compound	case	method	remark	s-channel spin population in the atom's projector augmented-wave sphere [electrons]
amorphous multicomponent oxide with In, Ga and Zn cations in a mole ratio of 1:2:1	H atom (neighbours Ga at 1.57 Å (which has 4 O); nearest O at 2.29 and 2.64 Å) at an O vacancy with one H 3.7 Å away (charge 0; as H on metal; the missing O was bonded to 1 In and 2 Ga; the metals nearest to the vacant site are In at 1.7 Å, Ga at 1.8 Å, In at 2.7 Å, Ga at 2.8 Å and Ga at 3.2 Å)	DFT-r2SCAN	a learned potential made the glass; it may ionize in a larger cell; this form is never the stable one in HSE06	0.005